{"compound": "In1 Se3 Y4", "space_group": "I4/mmm", "method": "PET-OMat-S (machine-learned potential)", "cell volume per atom [Å3/atom]": 25.7}
{"compound": "Si1 Ti1 V1", "space_group": "P4/nmm", "method": "r²SCAN", "cell volume per atom [Å3/atom]": 14.4}